the reaction AlBrCl3* → AlCl3* + Br* on Al-terminated γ-TiAl(110) was studied in rev-vdW-DF2 (remark: this method puts whole depositions too far uphill), where its Δ$_r$E for separately adsorbed species equals -0.34 eV.
The reaction Hf(NMe2)3* → Hf(NMe2)2* + NMe2* (further dissociation; following Hf(NMe2)4 → Hf(NMe2)3* + NMe2*; the grafted Hf is bonded to three O of the surface) on bare (101) surface of anatase TiO$_2$ (periodic surface cell, 1.16 nm²) was studied in HSE06-D3(BJ)//r2SCAN+rVV10 (remark: not checked against measurements), where its ΔE$_{rxn}$ equals 1.48 eV.
The reaction Al-O + NH3 → Al-NH2 + H-O of one molecule with one Al-O bond in amorphous Zr$_2$Al$_2$O$_7$ network (avg. over 3 typical bond sites) was studied in r2SCAN+rVV10 (remark: this method missed its lab check on reaction energies; a learned potential made the glass; the search is unsure in glasses with a metal; at some sites the attacked bond doesn't fully break; at some sites it includes a lasting rearrangement of the glass), where its energy of reaction from the separated gas molecule and glass, negative when energetically favored equals 1.48 eV.
Within optB88-vdW//rev-vdW-DF2, the elementary step PH$_3$* → PH$_2$* + H* on the Si-terminated (011) surface of MnP-type RhSi (axes b < a < c) (remark: not checked against measurements) is found to have a Δ$_r$E for separately adsorbed species of -0.30 eV.
Within RPBE//rev-vdW-DF2, the reaction Ru(C6H6)(chd)* + O* → Ru(cyclo[CH2CHCHCHCHCH])(C6H6)* + OH* on Ru(10-15) (chd: 1,3-cyclohexadiene) (remark: this method puts whole depositions too far uphill) is found to have a Δ$_r$E for separately adsorbed species of -1.72 eV.
Within ωB97M-V//r2SCAN+rVV10, the reaction SiH2Cl* + H* → SiH2* + HCl(g) (elimination from an adsorbed fragment; the group's Cl leaves with the other site's H, and its Si atom bonds to that site) at two neighbouring rebonded atoms at a step's foot (Si-SiH2Cl and Si-H) on 2×1-reconstructed Si(001) with rebonded SB steps, otherwise H-terminated (periodic surface cell, 4.73 nm²) (remark: not checked against measurements) is found to have a reaction energy with products at infinite separation of 2.23 eV, a surface reaction energy excluding product desorption of 2.01 eV and an E$_{des}$ of the gaseous product of 0.22 eV.
Within rev-vdW-DF2 on r2SCAN+rVV10 geometries, the reaction Hf-O + HCl → Hf-Cl + H-O of one molecule with one Hf-O bond in amorphous HfSiO$_4$ network (avg. over 3 typical bond sites) (remark: the same calculation in r2SCAN+rVV10 missed its lab check on reaction energies; a learned potential made the glass; the search is unsure in glasses with a metal; many such bonds gave no path; at some sites the attacked bond doesn't fully break) is found to have an energy of reaction from the separated gas molecule and glass, negative when energetically favored of 0.67 eV.
The reaction [C4H7O]* + Mo(CO)6 → [C4H7O]Mo(CO)5* + CO at a full inhibitor layer of butanal (bound by butanal → C4H7O* + ½ H2; 4.0 per nm²) on clean (110) surface of tungsten (simulation cell cross-section 1.48 nm²) was studied in r2SCAN+rVV10 (remark: not checked against measurements; the separated products may be too high), where its ΔE$_{rxn}$ (separated reactants → separated products) equals 1.37 eV.